Computed values

With r²SCAN+rVV10, we obtain for the (101̄1) Nb₄Mn₄Fe₉Os₃Ge₄ surface (R3, no. 146) a surface formation energy of 2.57 J/m^2.

With DFT-r2SCAN, we obtain for the (022̄1) Ti₃Mn₂C surface (R32, no. 155) a surface formation energy of 2.18 J/m^2.

With DFT-r2SCAN, we obtain for the (100) MgB₁₃H₁₁ surface (C2/m, no. 12) (remark: may be polar) a surface formation energy of 0.69 J/m^2.

With DFT-r2SCAN, we obtain for the (115) YPd₁₅Sn₄ surface (P4/mmm, no. 123) a surface formation energy of 1.31 J/m^2.

Calculations on the (110) Ti₅Ni₈Al₃ surface (Pm3̄m, no. 221) (no spin) with DFT-r2SCAN yield a surface formation energy of 1.85 J/m^2.

With r²SCAN+rVV10, we obtain for the (111) KYP₂O₇ surface (P2₁/c, no. 14) a surface formation energy of 0.75 J/m^2.

With DFT-r2SCAN, we obtain for the (001) LiGe₂P₃ surface (Cmc2₁, no. 36) (remark: may be polar) a surface formation energy of 0.71 J/m^2.

With DFT-r2SCAN, we obtain for the (0001) HfTa₂Co₉ surface (P3̄m1, no. 164) a surface formation energy of 2.40 J/m^2.

With DFT-r2SCAN, we obtain for the (121) SrHfO₃ surface (Pnma, no. 62) a surface formation energy of 1.43 J/m^2.

Calculations on the (111̄) PoTeSe surface (P2₁/m, no. 11) with r²SCAN+rVV10 (remark: perhaps lowered by a distortion) yield a surface formation energy of 0.33 J/m^2.

Calculations on the (211) ordered Mg₀.₂₅Zn₀.₇₅O surface (Pm3̄m, no. 221) with DFT-r2SCAN yield a surface formation energy of 1.43 J/m^2.

With DFT-r2SCAN, we obtain for the (130) CsAgI₂ surface (Cmc2₁, no. 36) (remark: perhaps lowered by a distortion) a surface formation energy of 0.15 J/m^2.

With r²SCAN+U, we obtain for the (31-2) surface of CuNi4O5 (C2/m) a surface formation energy of 1.01 J/m^2.

Calculations on the (210) Mn₂BeSi₃ surface (P4mm, no. 99) (no spin) with DFT-r2SCAN yield a surface formation energy of 2.61 J/m^2.

Calculations on the (112) MnO surface (I4̄m2, no. 119) with DFT-r2SCAN yield a surface formation energy of 1.09 J/m^2.

Calculations on the (101̄) KFeSe₂ surface (C2/c, no. 15) with r²SCAN+rVV10 yield a surface formation energy of 0.44 J/m^2.

Calculations on the (110) surface of CuHgO2 (P21/c) with DFT-r2SCAN yield a surface formation energy of 0.75 J/m^2.

With DFT-r2SCAN, we obtain for the (011̄1) K₂Na₄PI₃ surface (P3̄m1, no. 164) a surface formation energy of 0.21 J/m^2.

Calculations on the (116) surface of chalcopyrite MgSiAs2 (I-42d) with DFT-r2SCAN yield a surface formation energy of 0.86 J/m^2.

Calculations on the (011̄5) LiO₂ surface (R3̄m, no. 166) with DFT-r2SCAN yield a surface formation energy of 0.45 J/m^2.

Calculations on the (111) surface of CeCoB4 (P4/mmm) with DFT-r2SCAN yield a surface formation energy of 2.01 J/m^2.

Calculations on the (111̄) Ca₂MnRuO₆ surface (P2₁/c, no. 14) with DFT-r2SCAN yield a surface formation energy of 1.45 J/m^2.

Calculations on the (201̄) Ti₈C₃N₄ surface (C2/m, no. 12) with DFT-r2SCAN yield a surface formation energy of 1.70 J/m^2.

With DFT-r2SCAN, we obtain for the (210) ZrNiSi surface (Pnma, no. 62) (no spin) a surface formation energy of 2.10 J/m^2.